r²SCAN on r²SCAN+rVV10 geometries run on clean monoclinic HfO₂(1̄11) slab, surface Hf atom (bonded to 6 O, and to N of the adsorbate; 1.1 Å below the adsorbate-free surface's top heavy atom) beside intact adsorbed NH3, at a coverage of 0.76/nm² finished: Bader charge of Hf (ground state) = 2.65 e, Bader charge of Hf (with the core hole, counting its charge) = 2.77 e